crystal, space group, system, theory, remark, net spin moment [μ_B/atom]
MnCs2Cl5Br, I4mm, -, optB88-vdW+U+SOC, -, 0.33
paramontroseite VO2, Pnma, +1% biaxial strain in the (001) plane, LDA, -, 0.33
MgNiO2, Pmmm, -, PBEsol, -, 0.00
Ag3Ni2, R-3m, -, AM05, doubtful, 0.09
CuCrTe4, P2/m, on the lattice of CrAuTe4, LDA, -, 0.46
D019 Co3W, -, -3% uniaxial strain along [0001], HSE06, -, 0.62
Mn3Nb2Si, R-3m, -, PBEsol, -, 0.45
CoSr2I6, C2/m, -, LDA, -, 0.33
Ti2FeIr2PdAl2, P-4m2, +2% biaxial strain in the (001) plane, AM05, -, 0.07
Pt6Co2FeHf3, C2/m, -, optB88-vdW, -, 0.30
Zn4FeMn, P4/mmm, +0.8% uniaxial strain along [100], HSE06, -, 1.17
Ba2RuTaO6, Fm-3m, -, PBEsol, -, 0.10
CsCl-type TiCo, -, -, LDA, -, 0.00
Ir6CoFe2, P-31m, +3% biaxial strain in the (0001) plane, r2SCAN, -, 0.91
PdPt2Ni, P4/mmm, -, HSE06, -, 0.53
CdMnFr2BrCl5, Cm, -, SCAN+rVV10, -, 0.50